When rhombohedral C1 Hf2 In2 [#166] (+3% biaxial strain parallel to (0001), zero out-of-plane strain) is calculated with HSE12s, the N(E) within ~0.2 eV of EF is 0.299 states/eV per atom. When tetragonal Ir2 Ti1 V1 Y1 [#119] is calculated with LAK, the N(E) within ~0.2 eV of EF is 0.695 states/eV per atom. When TiZn7 [Fm-3m] is calculated with HSE06, the N(E) within ~0.2 eV of EF is 0.290 states/eV per atom. We ran PBEsol+SOC on tetragonal Fe1 Mn1 Nb1 Sc1 [#131] ((001) plane strained biaxially by +3%) and found that its N(E) within ~0.2 eV of EF is 0.937 states/eV per atom, its highest spin magnetic moment among all atomic sites is 0.528 μB and its maximum magnitude of the site-projected orbital moment is 0.019 μB. When rhombohedral As1 C1 Zr6 [#148] is calculated with r2SCAN+SOC, the N(E) within ~0.2 eV of EF is 0.508 states/eV per atom. We ran AM05 on Pd4InGa5 [Cm] (+6.75% shear strain between [010] and [100]) and found that its N(E) within ~0.2 eV of EF is 0.291 states/eV per atom. We ran AM05 on cubic Co1 Fe1 Ga1 Ti1 [#216] and found that its N(E) within ~0.2 eV of EF is 0.188 states/eV per atom and its ⟨vF⟩ is 2.342 10⁵ m/s. When rhombohedral Co4 Ir3 [#160] (+2% axial strain along [1-100] at fixed cross-section) is calculated with PBEsol, the N(E) within ~0.2 eV of EF is 1.204 states/eV per atom, the spin polarization near the Fermi level is -29.30 %, the highest spin magnetic moment among all atomic sites is 1.795 μB, the total energy per atom referenced to zero strain is 8.334 meV per atom and the longitudinal stress in uniaxial tension (+) or compression (−) is 10.59 GPa. We ran HSE06 on tetragonal Cu3 Ti2 [#139] ((001) plane strained biaxially by +1%) and found that its N(E) within ~0.2 eV of EF is 0.440 states/eV per atom and its spin polarization near the Fermi level is -1.12 %. When monoclinic Se1 Te1 Zr1 [#11] is calculated with rev-vdW-DF2, the N(E) within ~0.2 eV of EF is 0.218 states/eV per atom and the energy relative to the P1 phase is 2.94 meV per atom. When tetragonal Ag4 Bi1 Pt4 [#139] is calculated with r2SCAN-L, the N(E) within ~0.2 eV of EF is 0.502 states/eV per atom. When orthorhombic B6 Lu1 Mn2 [#71] is calculated with r²SCAN, the N(E) within ~0.2 eV of EF is 0.326 states/eV per atom, the spin polarization near the Fermi level is -18.18 % and the highest spin magnetic moment among all atomic sites is 1.729 μB.